Calculated properties

At the r2SCAN meta-GGA level, Ga_Zn in trigonal ZnCuO₂ (space group No. 156) (doped with 25% gallium) shows a density of electronic states g(E) within roughly 0.4 eV on either side of the Fermi level of 0.527 states/eV per atom.